Computed values

[GGA-PBEsol] Pd5Zn4Al (No. 123): N(E) within ~0.2 eV of E_F = 0.305 states/eV per atom, C11 = 165.6 GPa, C12 = 189.6 GPa, C13 = 144.6 GPa, C33 = 219.8 GPa, C44 = 81.58 GPa
[HSE] LiBaP (No. 187): theoretical maximum gap around the Fermi energy = 1.391 eV, theoretical HOMO-LUMO energy gap ΔE_HL = 1.391 eV